Computed values

InSe, 2D slab, uniaxial strain of +0.8% in the sheet plane, transverse to the shortest primitive vector | HSE06@PBE | electron affinity χ: 4.39 eV
PtS₂, 2D slab | rev-vdW-DF2 | electron affinity χ: 4.45 eV
ordered W₀.₅Mo₀.₅Te₂, 2D slab | LDA+SOC | electron affinity χ: 4.01 eV
ordered Cd₀.₅Zn₀.₅F₂, 2D slab | PBE | electron affinity χ: 4.87 eV
GeTe, sheet | r²SCAN | electron affinity χ: 3.29 eV
NaSbSeTe, 2D slab, uniaxially strained by -1.2% along a shortest lattice vector | rev-vdW-DF2 | electron affinity χ: 4.45 eV
NiBiSbTe4, sheet | MS2 | electron affinity χ: 4.10 eV
SnSb2Te4, sheet, -1.2% biaxial strain in its plane | r²SCAN | electron affinity χ: 4.04 eV
ordered Sn₀.₅Ge₀.₅Bi₂Te₄, 2D slab | PBEsol (remark: doubtful) | electron affinity χ: 4.90 eV
Hf₃SSe₃Te₂, 2D slab | HSE06 (remark: doubtful: this k-mesh is coarse for a metal) | electron affinity χ: 4.59 eV
SnPtS4, sheet | optB88-vdW | electron affinity χ: 4.89 eV
Pt₂S₆Sn, 2D slab, constrained to the SnPt₂Se₆ lattice | PBE | electron affinity χ: 4.87 eV